DFT results

trigonal B2AlP2Sb [P3m1, trigonal] | PBE | S-wave velocity of the polycrystalline material 4.311 km/s | Debye characteristic temperature from elastic data 551.9 K
GaBN2 [P-4m2] | AM05 | S-wave velocity of the polycrystalline material 5.813 km/s | Debye characteristic temperature from elastic data 940.7 K
anatase IrO2 [I41/amd] | PBEsol | S-wave velocity of the polycrystalline material 2.777 km/s | Debye characteristic temperature from elastic data 404.8 K
WPt [Pmma] | PBE | S-wave velocity of the polycrystalline material 2.708 km/s | Debye characteristic temperature from elastic data 360.2 K
trigonal Al3PAs2 [P3m1, trigonal] | PBE | S-wave velocity of the polycrystalline material 3.620 km/s | Debye characteristic temperature from elastic data 423.1 K
orthorhombic hafnium titanium niobium nitride HfTiNbN3 [Cmmm, orthorhombic] | MACE-MPA-0 (machine-learned potential) | S-wave velocity of the polycrystalline material 3.520 km/s | Debye characteristic temperature from elastic data 530.4 K
monoclinic GeSn3O8 [C2/m, monoclinic] | r2SCAN | S-wave velocity of the polycrystalline material 3.973 km/s | Debye characteristic temperature from elastic data 586.8 K
trigonal GeSi11 [P3m1, trigonal] | PBEsol | S-wave velocity of the polycrystalline material 4.829 km/s | Debye characteristic temperature from elastic data 584.2 K